Calculated properties

## ZrHfGe₂ [Pmc2₁], (010) slab, 10.7 Å thick layer
HISS results
remark: doubtful: it includes the strain energy of another functional's geometry
surface energy: 2.36 J/m²